First-principles data

formula; symmetry; case; method; remark; Seebeck coefficient at 300 K (doping 1e+18 per cm³) [μV/K]; Seebeck coefficient at 300 K (doping 1e+19 per cm³) [μV/K]; Seebeck coefficient at 300 K (doping 1e+20 per cm³) [μV/K]; Seebeck coefficient at 300 K (doping 1e+21 per cm³) [μV/K]
M'-type YTaO4; -; electrons in the conduction band; r2SCAN + SOC; -; -635; -437; -244; -83
Al17O21N3; P1; holes; HSE06 + SOC; The holes are so heavy that they may hop rather than move in bands, which the calculation assumes; 729; 531; 332; 132
Cs2Te5; Cmcm; holes; r2SCAN + SOC; The undoped crystal's own electrons and holes change the coefficient by 10 μV/K or more up to 10¹⁸ per cm³ at 600 K and up to 10¹⁹ at 900 K, and the second set's often at heavier doping and lower temperature too. Those values, of which some even have their sign reversed, hang on the gap, and on giving electrons and holes the same relaxation time. r2SCAN usually makes a gap too narrow. HSE06 gives these bands a gap of 0.83 eV; 413; 220; 75; 53
Ag2HgSiO4; Fmm2; mobile holes (h⁺); HSE06 + SOC; -; 628; 431; 243; 109